compound, functional, remark, result
junction between In0.8125Al0.1875As and GaAs0.0625Sb0.9375 on InP(110), HSE06 + SOC, -, CBM of GaAs0.0625Sb0.9375 relative to In0.8125Al0.1875As 0.488 eV; VBM of In0.8125Al0.1875As relative to GaAs0.0625Sb0.9375 -0.833 eV; computed band gap of In0.8125Al0.1875As 0.773 eV; computed band gap of GaAs0.0625Sb0.9375 0.428 eV
C(0001) (P6_3/mmc) contact on LaP(100) (Fm-3m), r2SCAN+rVV10 with HSE06 band edges, this method failed a lab check: a barrier's change between two metals on one substrate, electron injection barrier 0.00 eV; hole injection barrier 0.07 eV